With r²SCAN, we obtain for Sb-121 Mossbauer data on Mn₅Sb₄ (manganese antimonide) (P6̄m2) a site-averaged isomer shift δIS (rel. to InSb) of 0.04 mm/s.
With r2SCAN+U, we obtain for KAgPuCl6 (P-31c) a Cl-site Vzz of -5.41 ×10²¹ V/m², an EFG asymmetry parameter η at the Cl site of 0.74, a modulus of the chlorine nuclear quadrupole coupling e²Qq/h of 10.7 MHz and a highest nuclear quadrupole resonance frequency of chlorine of 5.82 MHz.
With r²SCAN, we obtain for Cs₃HO₈Se₂ (C2/c) a ΔE_hull of 0.0 meV per atom, an E_coh per atom of 3.68 eV per atom and a mass density of 4.12 g/cc.
With HSE, we obtain for Li₃P₁₁ (lithium phosphide) (Cm) a calculated band gap of 1.80 eV.